crystal; symmetry; case; method; remark; electron affinity [eV]; observed
(100)-oriented Th2S3-type Ti2O3 surface; -; 3.9-Å-thick slab; LDA+U; -; 4.09; -
(11-20)-oriented CdGePAs surface; R3m; 10.2-Å-thick slab; GGA-PBEsol; -; 4.75; -
CdGeN2; P3m1; (11-20) surface, 8.2 Å film; GGA-PBEsol; -; 4.95; -
(010)-oriented InAlN2 surface; Pna21; 6.6-Å-thick slab; PBE+D3; -; 4.20; -
(100)-oriented t-HfO2 surface; -; 12.4-Å-thick slab; GGA-PBEsol; -; 1.85; HfO2 (phase not stated): electron affinity 2.7 eV
(11-20)-oriented SiGe surface; P3m1; 3.9-Å-thick slab passivated with hydrogen; HSE06@PBE; -; 2.57; -
ZnP2O6; C2/c; (001) surface, 4.7 Å film; RPBE; -; 5.09; -
(100)-oriented Ga2PSb surface; Pmn21; 6.2-Å-thick slab; GGA-PBEsol; -; 4.63; -
(100)-oriented Ga3Al2As5 surface; Imm2; 6.1-Å-thick slab; LDA; -; 4.90; -
(110)-oriented LiAsSe2 surface; C2/m; 16.3-Å-thick slab; GGA-PBEsol; -; 4.78; -
SrFe2As2; I4/mmm; (101) surface, 3.8 Å film; LDA; doubtful; 4.45; -
(110)-oriented InP surface; -; 8.4-Å-thick slab; r²SCAN; -; 3.94; electron affinity 4.38 eV (single crystal, (110) face, photoelectric threshold minus gap)
(11-20)-oriented MgZnSe2 surface; R3m; 16.6-Å-thick slab; HSE06@PBE; -; 3.74; -
(001)-oriented SnGeO4 surface; I41/a; 8.0-Å-thick slab; r²SCAN; -; 6.34; -
(010)-oriented CdV2O6 surface; C2/m; 7.2-Å-thick slab; SCAN; -; 4.71; -
GeSb2Se4; R3m; sheet, 1 layer; LDA; doubtful; 5.07; -
InS; -; sheet; r²SCAN; -; 4.38; -
(010)-oriented MgZnO2 surface; Pmc21; 5.7-Å-thick slab; revPBE+D3(BJ); -; 3.37; -
ScCl3; R-3; atomically thin sheet, layer count 4; LDA; -; 4.56; -
(11-20)-oriented In2PAs surface; R3m; 4.3-Å-thick slab; PBEsol+D3(BJ); -; 3.63; -
Al3GaSe4; -; sheet; PBE+D3(BJ); doubtful; 3.66; -
Pb2SSe; -; atomically thin sheet; LDA; doubtful; 3.27; -
SiSn; R-3m; (11-20) surface, 6.4 Å film, hydrogen-capped; GGA-PBE; -; 3.61; -
Bi3SbTe6; Pm; atomically thin sheet, 1L nanosheet; PBE+D3(BJ); -; 4.28; -
SnGe3S2Se2; Pm; atomically thin sheet, 1L nanosheet; rVV10; doubtful; 3.53; -
(110)-oriented B3 ZnO surface; -; 9.8-Å-thick slab; PBE0@PBE; -; 4.45; ZnO (P63mc): electron affinity 4.2 eV (approximate value)
(110)-oriented chalcopyrite CuInSe2 surface; I-42d; 4.2-Å-thick slab; GGA-PBE; -; 4.09; CuInSe2 (I-42d): electron affinity 4.6 eV
ZrCoBi; F-43m; (110) surface, 8.8 Å film; r²SCAN; -; 3.75; -
SnPt2S2Te3Se; -; atomically thin sheet; LDA; doubtful; 4.35; -
(100)-oriented alpha-YbH2 surface; -; 11.3-Å-thick slab; HSE; 4f levels left out; 1.96; -
(11-20)-oriented HgCdSe2 surface; P3m1; 8.8-Å-thick slab; RPBE; -; 4.43; -
KNaI2; R-3m; (11-20) surface, 4.7 Å film; LDA; -; 1.52; -